Within DFT (r2SCAN), hexagonal TcRu in P-6m2 is found to have a volumetric mass density of 11.95 g/cc, a formation energy with respect to competing phases of 15 meV per atom, a cohesion energy of 6.34 eV/atom and a density of states at the Fermi energy of 0.83 per eV per atom.
hexagonal Co5Si3 in P63/mcm was studied in the RPA on formation and cohesion (on r2SCAN's orbitals), where its atomisation energy per atom within the random phase approximation (RPA) equals 4.55 eV/atom.